Simulation summary

Al3Ru2 in No. 139, interstitial B diffusion, B surrounded by 2 Ru and 2 Al at the rate-determining saddle point for three-dimensional diffusion by DFT-r2SCAN -> shortest B-Ru interatomic distance 1.86 Å, shortest B-Al interatomic distance 2.05 Å, separation of the boron atom from the closest ideal B-neighboring ruthenium lattice site 1.65 Å, site-to-site distance d for the B jump 2.26 Å